DFT results

At the PBEsol on HSE06 geometries level, W substituting for Si in 4H-silicon carbide (4H polytype, charge +1, spin 1/2, on the quasi-cubic site of Si, about Cs symmetry, nucleus: C with 3 Si at 1.89 to 1.91 Å and 1 W at 2.01 Å, 2.01 Å from the atom with the most spin) shows a ¹³C Fermi contact term a of -12.2 MHz, an anisotropic ¹³C HFC A_aniso (A∥ = A_iso + 2A_aniso) of 1.69 MHz and an atomic spin population (Voronoi partitioning) of 0.033 electrons.